DFT results

NiRhF6 [R-3], -2.4% biaxial strain in the (0001) plane; MS0; magnetic moment: 0.38 Bohr magnetons per atom